Computed values

We ran PET-OMat-S (machine-learned potential) on Sc4RhCo2Hg [R-3m, rhombohedral] and found that its elastic constant C44 is 41.48 GPa, its ν (Hill average) is 0.342, its longitudinal wave velocity of the polycrystalline aggregate is 4.624 km/s, its transverse sound velocity v_t of the polycrystalline aggregate is 2.264 km/s and its Debye temperature from elastic wave velocities is 292.0 K. We ran PET-OMAD-S (machine-learned potential) on SrCaMg2Zn2Ge4 [C222, orthorhombic] (ε_[001] = +2%, uniaxial) and found that its V/N is 20.8 Å3/atom. We ran HSE06 on Pb7SnS6Se2 [C2/m, monoclinic] (-1.5% biaxial strain parallel to (100), zero out-of-plane strain) and found that its theoretical bandgap energy is 0.45 eV. When Pd2Fe3Co2 [Imm2, orthorhombic] is calculated with MACE-MPA-0 (machine-learned potential), the K_0 is 157 GPa. We ran r²SCAN on Ag5Ni4 [I4/mmm, tetragonal] and found that its magnetization M is 0.26 μB per atom. When MnPd2PtNi4 [P4/mmm, tetragonal] is calculated with LDA, the theoretical bandgap energy is 0.00 eV. When MoWCo4Ni2 [Cmmm] (-2.4% biaxial strain in the (010) plane) is calculated with r2SCAN+rVV10, the V/N is 11.0 Å3/atom. We ran PBEsol+SOC on ZrP [P6_3/mmc, hexagonal] and found that its mean density of states in a window of roughly ±0.2 eV centred on E_F is 0.561 states/eV per atom. When Fe6In2SnSb [P-6m2, hexagonal] is calculated with r²SCAN, the density ρ is 7.838 g/cm3, the mean NN distance is 2.483 Å, the a-axis lattice constant is 4.327 Å, the lattice parameter c is 10.52 Å and the average Fe-site bond length (11 nearest neighbors) is 2.740 Å. We ran PBEsol on Pb3CaO4 [Cmmm, orthorhombic] and found that its K_0 is 103 GPa. When Zn3SnSi2O8 [C2/m, monoclinic] is calculated with r²SCAN, the harmonic mean of the directional hole effective masses is 4.905 mₑ and the median optical transition energy is 8.424 eV. When Zr5NiZn4 [P4/mmm, tetragonal] (+1.6% biaxial strain parallel to (001), zero out-of-plane strain) is calculated with PBEsol, the ΔE vs. the undeformed cell is 6.586 meV atom⁻¹ and the average in-plane stress (tensile positive) is 3.834 GPa.